DFT results

Task: estimate the GGA-PBEsol result for tetragonal Fe$_{6}$Al$_{2}$N (P4/mmm, No. 123).
Answer: computed E$_{g}$ 0.00 eV

Q: What does HSE06 hybrid DFT give for hexagonal KLaO$_{2}$ (P6$_{3}$/mmc, No. 194) (under an applied pressure of 10 GPa)?
A: The computed E$_{g}$ is 5.15 eV.

Task: estimate the r2SCAN meta-GGA result for monoclinic Ge$_{6}$Si$_{5}$C$_{3}$ (Cm, No. 8) (under an applied pressure of 8 GPa).
Answer: computed E$_{g}$ 0.00 eV

Q: What does HSE06 hybrid DFT give for monoclinic C$_{8}$H$_{32}$B$_{6}$CrO$_{2}$ (P2$_{1}$/c, No. 14) (under an applied pressure of 1.5 GPa) (remark: not the ground state; doubtful: the cells may be in different spin or electronic states, so their differences needn't come from the stated change)?
A: The computed E$_{g}$ is 3.50 eV.

As measured, As2S2Se (amorphous) has an optical gap of 1.79 eV (298 K, photon energy where absorption coefficient is about 8 cm-1, optical transmission).
Task: estimate the DFT-LDA result for As2S2Se (R-3m).
Answer: computed E$_{g}$ 0.25 eV

Q: What does r2SCAN+rVV10 give for orthorhombic Mg$_{2}$Cd$_{3}$S$_{3}$Se$_{2}$ (Imm2, No. 44) (+1% uniaxial deformation along [001])?
A: The computed E$_{g}$ is 1.79 eV.

Q: What does GGA-PBEsol give for cubic In$_{4}$Sn$_{4}$Bi$_{3}$Sb (P$\bar{4}$3m, No. 215) (under an applied pressure of 1.5 GPa)?
A: The computed E$_{g}$ is 0.00 eV.

Task: estimate the HSE06 hybrid DFT result for hexagonal Y$_{3}$MnAl$_{3}$SiGe (P$\bar{6}$, No. 174) (opposite spins on successive (10$\bar{1}$1) layers).
Answer: computed E$_{g}$ 0.00 eV

Task: estimate the r2SCAN0 result for SrCaGe4O10 (P1).
Answer: computed E$_{g}$ 5.55 eV

Task: estimate the r2SCAN0 result for tetragonal Ba$_{3}$CaAg$_{4}$Se$_{2}$Te$_{2}$F$_{4}$ (I4mm, No. 107) (+1.6% equibiaxial strain in (001)).
Answer: computed E$_{g}$ 2.86 eV

Q: What does vdW-DF-cx give for WTe3 (Cmcm) (on the lattice of NbTe3)?
A: The computed E$_{g}$ is 0.00 eV.

Task: estimate the HSE06 hybrid DFT result for tetragonal Sr$_{2}$CdAl$_{7}$ (P$\bar{4}$m2, No. 115).
Answer: computed E$_{g}$ 0.00 eV

Task: estimate the HSE06 hybrid DFT result for monoclinic Ba$_{2}$Ca$_{2}$Cd$_{2}$AsPBi$_{2}$ (Cm, No. 8).
Answer: computed E$_{g}$ 0.83 eV

Task: estimate the HSE06 hybrid DFT result for triclinic Cd$_{3}$ZnTe$_{2}$Se$_{2}$ (P1, No. 1).
Answer: computed E$_{g}$ 1.66 eV

Task: estimate the HSE06 hybrid DFT result for rhombohedral SnHg$_{2}$ZnTe$_{4}$ (R3m, No. 160).
Answer: computed E$_{g}$ 0.81 eV

Q: What does r2SCAN meta-GGA give for tetragonal WPd$_{2}$Pt (I4/mmm, No. 139)?
A: The computed E$_{g}$ is 0.00 eV.

Task: estimate the HSE06 hybrid DFT result for rhombohedral Cd$_{7}$SSe$_{5}$Te (R3m, No. 160).
Answer: computed E$_{g}$ 0.00 eV

Task: estimate the PBEsol+DMFT result for Co3Ga (Cmcm).
Answer: computed E$_{g}$ 0.00 eV

In the lab, unstrained TiB (Pnma) shows a band gap of 0 eV (a metal, no gap).
Task: estimate the HSE06 hybrid DFT result for FeB-type TiB (+4.5% uniaxial deformation along [100]).
Answer: computed E$_{g}$ 0.00 eV

Task: estimate the GGA-PBEsol result for BaAu2 (Imma) (on the lattice of BaHg2).
Answer: computed E$_{g}$ 0.00 eV

Task: estimate the CAM-B3LYP result for LiTaS3 (Pnma) (+3% biaxial strain in the (010) plane, other dimensions held).
Answer: computed E$_{g}$ 4.57 eV

Task: estimate the HISS result for tetragonal Fe$_{2}$Ni$_{9}$Sn (P4/mmm, No. 123).
Answer: computed E$_{g}$ 0.00 eV

Task: estimate the HSE06 hybrid DFT result for CsBrF2 (P63/mmc).
Answer: computed E$_{g}$ 4.91 eV

Q: What does HSE06 hybrid DFT give for tetragonal Cs$_{2}$AuH$_{5}$ (I4mm, No. 107) (-3% equibiaxial strain in (001))?
A: The computed E$_{g}$ is 2.25 eV.

Task: estimate the TASK result for triclinic C$_{12}$H$_{10}$N$_{2}$Te$_{2}$ (P1, No. 1).
Answer: computed E$_{g}$ 2.32 eV

Task: estimate the HSE06 hybrid DFT result for monoclinic Ni$_{6}$Cu$_{2}$SnPb$_{11}$ (Pm, No. 6).
Answer: computed E$_{g}$ 0.00 eV

Task: estimate the r2SCAN meta-GGA result for triclinic C$_{4}$H$_{12}$I$_{4}$N$_{2}$ (P$\bar{1}$, No. 2) (under an applied pressure of 3 GPa).
Answer: computed E$_{g}$ 1.89 eV

Q: What does PBEsol+DMFT give for monoclinic FePtNi$_{4}$ (C2/m, No. 12) (shear strain of +5.4% between the [001] and [010] directions)?
A: The computed E$_{g}$ is 0.00 eV.

Task: estimate the r2SCAN meta-GGA result for trigonal InMnGaCl$_{6}$ (P312, No. 149) (opposite spins on successive (10$\bar{1}$0) layers).
Answer: computed E$_{g}$ 2.17 eV

Task: estimate the HSE06+D3(BJ) result for W2TaS2Se2Te2 (P3m1).
Answer: computed E$_{g}$ 0.00 eV

Task: estimate the HSE06@PBE result for MgPbSSe (P-6m2) (+1.6% biaxial strain in the (0001) plane).
Answer: computed E$_{g}$ 1.28 eV

Q: What does GGA-PBEsol give for Cu4Zn5 (I4/mmm) (+2% biaxial strain in the (001) plane, other dimensions held)?
A: The computed E$_{g}$ is 0.00 eV.